Calculated properties

DFT (r2SCAN) predicts that Mg9InBi2 (space group P4/mmm) has a compression modulus of 44 GPa.
DFT (r2SCAN) predicts that ThIr intermetallic (space group Cmcm) has a V/N of 23.4 A^3/atom.
r2SCAN+rVV10 predicts that Cs3FeS3 (space group Cmce) has an avg. Bader vol. (Cs) of 37.9 Å³, an avg. Bader vol. (Fe) of 11.5 Å³ and an avg. Bader vol. (S) of 35.5 Å³.
DFT (r2SCAN) gives U4Ru7Ge6 (uranium ruthenium germanide) (space group Im-3m) a theoretical Eg of 0.00 eV.
r2SCAN+rVV10 predicts that Tl2POF5 (space group I4mm) has a mn* parallel to the (001) plane of 0.45 m0 and a conduction-band effective mass along c of 1.6 m0.
hybrid DFT (HSE06) predicts that TiVO4 (space group C2221) has a theoretical Eg of 1.57 eV.
r2SCAN+rVV10 predicts that ordered LaTe0.8S0.2 (space group I4/mmm) has a plasma energy of 3.75 eV, an rms band velocity at the Fermi level of 5.34 ×10⁵ m/s, a bulk resistivity × electron mean free path of 19.9 ×10⁻¹⁶ Ω m², a ħω_p,min of 2.42 eV, an ωp,max of 4.26 eV and a best-axis ρλ of 15.6 ×10⁻¹⁶ Ω m².
DFT (r2SCAN) gives AgAl4 intermetallic (space group I4/m) an avg. Bader vol. (Ag) of 21.4 Å³ and an avg. Bader vol. (Al) of 15.1 Å³.